{"compound": "Sb2O(SO4)(TeO3)", "space_group": "P-1", "method": "r²SCAN shifted to the HSE06 gap", "refractive index at long wavelengths": 1.95, "electronic permittivity": 3.81, "refractive index at 589 nm": 2.00, "birefringence at long wavelengths": 0.057, "birefringence at 589 nm": 0.066, "Abbe number": 27}
{"compound": "LiCaWF8", "space_group": "I-4", "method": "r²SCAN+U", "nearest neighbours (Li–F) [Å]": 1.88, "nearest neighbours (W–F) [Å]": 1.97, "nearest neighbours (Ca–F) [Å]": 2.32}